DFT results

At the PBE+D4 level, wurtzite AlSb (P63mc) (+2.4% biaxial strain in the (0001) plane, other dimensions held) shows an energy difference ΔE with respect to the unstrained lattice of 13.37 meV per atom and an average in-plane stress (σ_xx + σ_yy)/2 (tensile > 0) of 2.893 GPa.
According to PBEsol, TaNb2WRu2 (#99) (biaxially strained by -0.75% in the (110) plane) has a computed band-gap energy of 0.00 eV.